Simulation summary

formula & case & method & shortest bond length from Cd to the ligand's O [Å] & longest bond length from Cd to the ligand's O [Å] & shortest bond length from Cd to water [Å] & longest bond length from Cd to water [Å] \\
\hline
aqueous [Cd(HO2)3(H2O)2]⁻ & distorted trigonal bipyramidal, singlet, ligand bound by 3 O, protonated at O ×3; ligand, in any protonation state: peroxide & B3LYP-D4/C-PCM with no outer waters & 2.218 & 2.245 & 2.407 & 2.494 \\